monoclinic C16H8F6O2 (space group P2_1/c, no. 14) by r2SCAN+rVV10 → effective mass of electrons 3.10 m_e
tetragonal GaCrNbO6 (space group P4_2nm, no. 102) by r2SCAN+U → effective mass of electrons 6.60 m_e
triclinic K2FeMo2O8·2H2O (space group P-1, no. 2) by r2SCAN+U → effective mass of electrons 6.50 m_e
monoclinic Cs4MgCdPb2 (space group C2/m, no. 12) by r²SCAN → effective mass of electrons 0.50 m_e